Calculated properties

According to r2SCAN, Fe6 Ni5 Pt1 [Cmmm] has a Pt magnetic moment of 0.35 μB. At the r2SCAN level, Fe1 Ga2 Mn1 Pt2 Ti2 [P-4m2] shows a Ti magnetic moment of 0.14 μB, a Mn magnetic moment of 3.65 μB and a Fe magnetic moment of -2.36 μB.